{"formula": "wurtzite-type AlN with calcium substituted on 16.7% and vanadium on 8.33% of the cation sites", "case": "stress-free, one quasi-random Al36Ca8V4N48 cell, single domain", "xc": "DFT (LDA)", "remark": "not checked against measurements", "e33 [C m⁻²]": 1.72, "e31 [C m⁻²]": -0.49, "e15 [C m⁻²]": -0.42, "e31,f piezoelectric coefficient of a substrate-clamped film [C m⁻²]": -1.29}
{"formula": "gaseous Ni(OAc)2⁺", "case": "cation of: bis(acetato)nickel", "xc": "ωB97M-V//ωB97X-D3(BJ)", "ground-state 2S + 1 value": 2}